According to WC, CsRbNa4As2 in Pmm2 has a formation energy from the elements of -0.45 eV/atom.